DFT results

| Compound | Symmetry | Case | Method | Remark | Result |
|---|---|---|---|---|---|
| InGa2P2As | P3m1, #156 | carbon atom occupying an arsenic lattice site (site 2 of 2), 1-in-6 replacement | r2SCAN meta-GGA | - | unit-cell parameter a 3.964 Å; cell parameter along the c axis 19.49 Å; average distance from the dopant site to its 4 nearest neighbors 2.087 Å; lattice volume change on a per-atom basis -3.394 % |
| MgLaIrGe2 (100) surface | I-4m2, #119 | t_film = 8.3 Å | r2SCAN meta-GGA | - | DOS within ~0.2 eV of E_F 0.587 states/eV per atom |
| Ba3ScSn2O9 | P-3m1, #164 | fluorine atom occupying an oxygen lattice site (next to 2 Sn), 1-in-18 replacement | r2SCAN meta-GGA | - | DOS within ~0.4 eV of E_F 0.477 states/eV per atom |
| CsKLi2TiSe4 | P2, #3 | - | DFT (PBEsol) | doubtful | effective mass of electrons 1.78 m₀ |
| β-Cr2N | - | aluminum atom occupying a chromium lattice site, 1-in-18 replacement | r2SCAN+rVV10 | - | energy of substitution -0.26 eV |
| Co21B6Sn2 | Fm-3m | Pt substituting for Co (12-fold site), 1 in 21 | DFT (PBEsol) | - | DOS within ~0.4 eV of E_F 1.176 states/eV per atom; spin polarisation near the Fermi level -33.28 %; M_tot per cell 16.9 Bohr magnetons; largest atomic spin magnetic moment 1.145 Bohr magnetons |
| Sr2Ag3GaAl4 | P-4m2 | neutral Ag vacancy (4-fold site), 30-atom cell | HISS | - | DOS within ~0.4 eV of E_F 0.370 states/eV per atom |
| Y4CN | Imma, #74 | - | r2SCAN meta-GGA | - | DOS within ~0.4 eV of E_F 0.723 states/eV per atom |